DFT results

Formula  Space group  Theory  Average volume per atom [Å³ per atom]
Ti2WNbO8  C222, #21  r2SCAN meta-GGA  11.4